Calculated properties

formula, symmetry, system, method, remark, result
Ru (ruthenium), P63/mmc, "ordered alloy with antimony at a site fraction x = 1/16 on the ruthenium sublattice, Ru15Sb (P-6m2), uncharged cell, stretched in the [0001] direction with all other strains free to relax", DFT (PBEsol), -, true tensile stress (at 1% tensile strain) 4.96 GPa; true tensile stress (at 2.5% tensile strain) 11.8 GPa; true tensile stress (at 5% tensile strain) 21.8 GPa; true tensile stress (at 7.5% tensile strain) 29.7 GPa; true tensile stress (at 10% tensile strain) 34.7 GPa; true tensile stress (at 11.2% tensile strain) 35.8 GPa
A-type lanthanum oxide, -, "Sr–F defect pair (Sr_La–F_O), global-minimum configuration found for each charge state", DFT (r2SCAN), the pair may not be bound; not checked against measurements, "relaxation volume (charge -2, Fermi level at the valence band top) 5.4 Å³; relaxation volume (charge -2, Fermi level at the conduction band bottom) 4.8 Å³; slope of the formation energy with tensile biaxial strain in the (001) plane (charge -2, Fermi level at the valence band top) -175 meV/%; slope of the formation energy with tensile strain under uniaxial stress along [100] (charge -2, Fermi level at the valence band top, minimum over orientations) -34 meV/%; slope of the formation energy with tensile strain under uniaxial stress along [100] (charge -2, Fermi level at the valence band top, maximum over orientations) -33 meV/%"
gaseous Ga(EtCp)Me, -, name: (ethylcyclopentadienyl)(methyl)gallium, binary-encounter-Bethe (BEB) theory on G0W0 levels//ωB97X-D3(BJ), this method missed its lab check, peak total electron-impact ionization cross section 25.0 Å²
"amorphous SiO2 (OSiMe3: 2.1 nm⁻², OH: 2.1 nm⁻²)", -, "surface C atom (bonded to 3 H, and to C of the adsorbate; 1.7 Å above the adsorbate-free surface's top heavy atom) beside reacted butanal (turned into C5H11O (with CH3 from the slab, on Si)), surface concentration Γ = 0.69 nm⁻²", r2SCAN ΔSCF on r2SCAN+rVV10 geometries, "its lab check passed, but had no case like this; one small patch, and a learned potential made the glass; the surface is metastable, as it has a lower form; other products may be lower", "core-level C 1s binding energy (from the vacuum level of the adsorbate-free surface, calibrated to one measured line) 289.63 eV"
the reaction Al(CH3)2Cl* → Al(CH3)2* + Cl* on Co(0001), -, -, r2SCAN+rVV10//rev-vdW-DF2, "the same calculation in rev-vdW-DF2 missed its lab check; it probably has a faster way to split; only an estimate, as no saddle converged; a reactant or product has no intact minimum; further bonds break past the saddle", energy of the transition state relative to the gas-phase reactant -0.27 eV
monoclinic ZrO2, P21/c, "Ta on Zr's site next to a vacancy of O, charge -1, on the O site with 4 Zr at 2.15 to 2.27 Å", DFT (r2SCAN), such values missed their lab check, initial-state O 1s binding-energy shift from the perfect crystal (one atom 2.0 Å from the defect's centre) 0.26 eV; initial-state O 1s binding-energy shift from the perfect crystal (one atom 2.2 Å from the defect's centre) 0.10 eV; initial-state O 1s binding-energy shift from the perfect crystal (one atom 2.3 Å from the defect's centre) -0.06 eV; initial-state O 1s binding-energy shift from the perfect crystal (one atom 2.6 Å from the defect's centre) -0.13 eV; initial-state O 1s binding-energy shift from the perfect crystal (one atom 2.8 Å from the defect's centre) -0.20 eV; initial-state O 1s binding-energy shift from the perfect crystal (one atom 3.1 Å from the defect's centre) -0.23 eV
sapphire (alumina), -, "Zr–N defect pair (Zr_Al–N_O), charge -1, spin 1/2, about C1 symmetry, nucleus: Al with 6 O at 1.81 to 1.99 Å, 3.58 Å from the atom with the most spin", PBEsol on HSE06 geometries, the isotropic part lacks core polarization, isotropic ²⁷Al hyperfine coupling a 24.7 MHz; axial ²⁷Al hyperfine coupling b (A∥ = a + 2b) 0.78 MHz
step Mo((CH3)3CN)2(N(CH3)2)2* ⟶ Mo((CH3)3CN)2(CH3NCH2)(N(CH3)2)* + H* over Mo(321) bearing 5.4 × 10¹⁴ CH3 cm⁻², -, cell cross-section 1.67 nm^2, harmonic transition-state theory on rev-vdW-DF2, "this method missed its lab check on clean surfaces' barriers; the barrier may be far too high, as the path may not begin at the reactant's lowest pose; the layer rearranges into a higher form than its reference, and a lower one may exist; the search may have missed a lower arrangement of the layer; may be too fast, as any rise to the separated fragments isn't counted", "log10 of the reaction probability per collision from the gas (300 °C, if the layer doesn't block it) -6.6"
reactant complex (RC) of the protolysis AlCl2F(g) + HCl(g) → AlCl3(g) + HF(g), -, S = 0, ωB97X-D3(BJ), -, entropy at 298 K and 1 bar relative to the separated reactants -120.2 J/(mol K); total Hirshfeld charge on the first reactant's atoms -0.28 e
surface reaction SiH2I2* → SiHI2* + H* on silicon-terminated CoSi2(111) precovered with 1.8 PF3/nm², -, cell cross-section 1.12 nm^2, rev-vdW-DF2, -, Si-H distance in the transition state (breaking bond) 1.67 Å; magnitude of the transition state's imaginary frequency (rigid slab) 423 cm-1; net Bader charge on the adsorbate in the transition state -0.09 e; zero-point correction to the forward barrier -0.09 eV
diffusive transport of tin along the Σ3[1-10](112) symmetric tilt GB in rhodium (fcc), -, -, DFT (r2SCAN), this method missed its lab check, "activation energy including any defect formation (along [1-10]) 2.41 eV; activation energy including any defect formation (along [11-1]) 2.56 eV; activation energy in the easiest direction minus the bulk's -1.01 eV; activation energy in the easiest direction minus the bulk's, plus the segregation energy -1.31 eV"
BAs (F-43m) with Mg replacing 1.56% of the B atoms (5.7×10²⁰ cm⁻³), -, "neutral dopants arranged periodically, fixed undoped r2SCAN cell, without spin-orbit interaction", LAK on r2SCAN geometries, not checked against measurements, spectral weight kept by the unfolded band (at the Fermi surface) 59 %; share of the band on Mg (at the Fermi surface) 2.7 %; share of the band on the replaced atom before doping (at the Fermi surface) 0.7 %